linear response in PBEsol run on cubic SrIrP (space group P213) finished: electron-phonon coupling constant λ = 0.25
HSE06+D3 run on orthorhombic Hf2N2IBr (space group Pmm2) finished: calculated energy band gap = 2.80 eV